Formula & Space group & System & Method & Remark & Result \\
\hline
Ba1 Mo1 O3 & P6$_{3}$/mmc, no. 194 & - & HSE06 & - & mean density of states in a window of roughly ±0.4 eV centred on E$_{F}$ 0.313 states/eV per atom \\
In3Ga3P4As2 & P1 & Ge substituting for As (site 1 of 2), 1 in 6 & BEEF-vdW & doubtful: it includes the strain energy of another functional's geometry & energy of substitution 1.28 eV \\
Sb4AsTe7 & P-3m1 & P substituting for As, 1 in 4 & rVV10 & - & energy of substitution 0.55 eV \\
silicon ditelluride & - & two-dimensional (2D) nanosheet & HISS & - & EA 3.43 eV \\
Co1 Cu1 Ni2 & R$\bar{3}$m, no. 166 & (11$\bar{2}$0) face, 4.9 Å thick layer & PET-OMat-S (machine-learned potential) & - & E$_{surf}$ 2.27 J/m² \\
Ca1 Ga1 Rh1 Sr1 & R3m, no. 160 & - & PBEsol & - & E$_{form}$ -0.46 eV/atom \\
Mo1 N2 V1 & P$\bar{6}$m2, no. 187 & - & HSE06 & doubtful: it includes the strain energy of another functional's geometry & E$_{form}$ -0.80 eV/atom \\
D03 Fe$_{3}$Ge & - & substitutional Ga impurity at the Fe site (next to 8 Fe), sublattice concentration 1/24 & PBEsol+DMFT & - & maximum long-time d-shell magnetic moment in the paramagnetic phase 2.422 μB; highest instantaneous on-site magnetic moment of the d electrons 2.660 μB \\
Co1 Fe2 & P$\bar{3}$m1, no. 164 & - & MEAM (force field) & - & volume per atom 11.6 A^3/atom \\
HfGaAl2 & Fmmm & - & PBEsol & - & volume per atom 17.0 A^3/atom \\
Hf1 N4 Ti1 Zr2 & P4mm, no. 99 & - & PBEsol+DMFT & - & maximum long-time d-shell magnetic moment in the paramagnetic phase 0.149 μB; highest instantaneous on-site magnetic moment of the d electrons 1.438 μB \\
Na4LiI5 & Immm & (100) surface, 4.4 Å film & r2SCAN+D4 & - & ionization energy 6.12 eV \\
Ni13Cu3 & Amm2 & Li substituting for Ni (site 2 of 7), 1 in 26 & PET-OMat-S (machine-learned potential) & - & energy of substitution -0.04 eV \\
Ge1 Pt1 S1 & Pca2$_{1}$, no. 29 & - & HSEsol & - & calculated direct band gap 1.938 eV \\
Au4 Nb1 & I4/mmm, no. 139 & - & rev-vdW-DF2 & - & mean density of states in a window of roughly ±0.2 eV centred on E$_{F}$ 0.513 states/eV per atom \\
Ge3 Mg4 O16 Sn3 & P3m1, no. 156 & - & r²SCAN & - & unit-cell edge length a 5.998 angstrom; lattice constant c 9.360 angstrom \\
As3 Ba2 Ge2 P1 & C2, no. 5 & - & PBEsol & - & volume per atom 27.1 A^3/atom \\
Hf4Co7Ge6 & Im-3m & Cd substituting for Ge, 8.33% Cd & HSE12s & - & mean density of states in a window of roughly ±0.4 eV centred on E$_{F}$ 0.137 states/eV per atom \\
CaNiGe & P4/nmm & (100) surface, 12.4 Å film & HSE06 & - & mean density of states in a window of roughly ±0.2 eV centred on E$_{F}$ 0.466 states/eV per atom \\
Au3 Ti1 Zn3 & R$\bar{3}$, no. 148 & (10$\bar{1}$1) face, 11.0 Å thick layer & MACE-MPA-0 (machine-learned potential) & - & E$_{surf}$ 0.68 J/m² \\
Rh1 Sb1 & - & slab cut parallel to the (001) plane, ~10 Å thick & HISS & - & calculated electronic band gap 0.00 eV \\
CuGa5O8 & F-43m & S substituting for O (next to 4 Ga), 1 in 16 & r²SCAN & - & unit-cell edge length a 8.439 angstrom; average nearest-neighbor distance at the 4-coordinate dopant site 2.308 angstrom; relative variation of the volume per atom 4.077 % \\
Al2 As1 In3 N3 P1 & Pm, no. 6 & - & PBEsol & doubtful: the cells may differ in a second way, such as a distortion that only some of them made, so their differences needn't come from the stated change & volume per atom 17.9 A^3/atom \\
MgCdZn4O6 & Pm & Li substituting for Mg, 1 in 4 & HSE06 & doubtful: it includes the strain energy of another functional's geometry & energy of substitution 4.06 eV \\
Hf2 Sb1 & I4/mmm, no. 139 & - & HSE12s & - & mean density of states in a window of roughly ±0.4 eV centred on E$_{F}$ 0.581 states/eV per atom \\
C2 Ca1 Ru2 & I4/mmm, no. 139 & - & PBEsol & - & C$_{33}$ 132.1 GPa; C$_{44}$ 22.49 GPa; Poisson's ratio (Voigt–Reuss–Hill average) 0.285 \\
Ni1 Pt3 Rh1 W1 & Cmcm, no. 63 & (110) face, 8.1 Å thick layer & PBEsol & - & total magnetic moment per atom 0.09 Bohr magnetons per atom \\
lanthanum pyrosilicate & C2/m, no. 12 & - & MACE-MPA-0 (machine-learned potential) & doubtful: the cell is unstable against strain in DFT & modulus of rigidity (Hill average) 28.53 GPa; aggregate Young's modulus Y (VRH) 78.91 GPa; Poisson's ratio (Voigt–Reuss–Hill average) 0.383; v$_{L}$ (polycrystal) 5.781 km/s; transverse sound velocity v$_{t}$ of the polycrystalline aggregate 2.518 km/s; Debye temperature from elastic constants 343.6 K \\
Ba1 I1 Te1 & Immm, no. 71 & (010) face, 9.7 Å thick layer & HSE06 & - & EA 3.18 eV \\
ZrO2 & Pca21 & Ca substituting for Zr, 25% Ca & rVV10 & - & M$_{tot}$ per cell 2 μB; maximum spin magnetic moment on a single atom 0.494 μB \\
Pd3 Te2 & R32, no. 155 & - & PET-OMat-S (machine-learned potential) & - & volume per atom 21.9 A^3/atom \\
Co3Ga & I4/mmm & (100) surface, 7.2 Å film & HSE06 & doubtful: it includes the strain energy of another functional's geometry & E$_{surf}$ 1.47 J/m² \\